- LaRhGa [P4/nmm]: DFT-r2SCAN absorption cross section per particle volume (C_abs/V) for a small sphere immersed in water, 400 to 700 nm 17 μm²/μm³, absorption cross section per particle volume (C_abs/V) for a small sphere immersed in water, 700 to 1350 nm 5.3 μm²/μm³
- TaNi4Ga3 [R-3m, rhombohedral]: DFT-r2SCAN real permittivity ε′ at 633 nm 4.8, imaginary permittivity ε″ at 633 nm 18
- NpTaO4 [P2/c, monoclinic], neptunium-237 Mössbauer spectra: DFT-r2SCAN Np isomer shift relative to NpAl2 29 mm/s
- Ca2RhSb2 [C2/m]: r2SCAN+rVV10 shortest Rh–Sb bond length 2.61 Å, shortest Ca–Sb bond length 3.16 Å
- Y2Si2O7 [P21/m]: DFT-r2SCAN elastic modulus c46 -16.4 GPa
- BaCu3S3 [Pm-3n]: DFT-r2SCAN average atomic basin volume of barium from Bader analysis 26.9 Å³, average atomic basin volume of copper from Bader analysis 13.3 Å³, average atomic basin volume of sulfur from Bader analysis 22.8 Å³
- Li2NpO4 [Imma, orthorhombic]: DFT-r2SCAN effective mass of electrons 5.30 m_0
- PdF3 [P321, trigonal]: DFT-HSE06 computed minimum direct band gap 0.41 eV